Simulation summary

Al3Ga2InN6 [P3m1, #156], -2% uniaxial strain along [0001] by PBEsol => calculated band gap 1.37 eV
Hf5VC4 [P-3m1] by PBEsol => V/N 14.1 Å3/atom
ordered MoSe0.5Te1.5 [P3m1, #156], -0.8% uniaxial strain along [0001] by GW (G0W0@PBEsol) => calculated band gap 0.89 eV
gamma-TiAl [P4/mmm] by PET-OMAD-S (machine-learned potential) => V/N 15.8 Å3/atom
RuCoNiSi6 [P3m1], +1.5% biaxial strain in the (0001) plane by optB88-vdW => density of states within about 0.2 eV of the Fermi energy 0.384 states/eV per atom
BaMn3O9Pr2 [C2/m, #12] by PBE+U => formation energy from the elements -2.78 eV atom⁻¹
HfO6PbSr2 [I4/m, #87], on the lattice of Sr2HfSnO6 by r2SCAN => calculated band gap 3.34 eV
spinel Al2CdO4 by PBEsol+D3(BJ) (remark: doubtful) => hole eff. mass (directional harmonic avg.) 0.714 m_e
AlGa5N6 [Cm, #8], +1.6% biaxial strain in the (010) plane by GFN1-xTB (tight binding) => V/N 13.1 Å3/atom
ordered Mo0.5W0.5O3 [Amm2, #38] by PET-OMat-S (machine-learned potential) => V/N 14.4 Å3/atom
ordered Zn0.5Hg0.5S0.5Se0.5 [P3m1, #156] by r2SCAN => V/N 24.4 Å3/atom
AsB2In2N3 [Pmm2, #25] by PET-OMat-S (machine-learned potential) => V/N 14.0 Å3/atom